At the r²SCAN level, TiZrSb2O (space group C2/m) shows a mean radius of the first coordination shell around the antimony site of 2.918 Å.

At the r2SCAN-L level, ZnCd6Te7 (space group R3m) shows a calculated bandgap energy of 1.00 eV.